First-principles data

Neutral antisite Nb on the Ga sublattice in Nb2Co2GaBi (No. 122) (24 atoms per supercell) was studied in vdW-DF (remark: doubtful: the moment doesn't fit the electron count, so bands are partly filled on this k-mesh), where its net spin moment of the cell equals 1.358 μB and its largest spin moment on one atom equals 0.421 μB.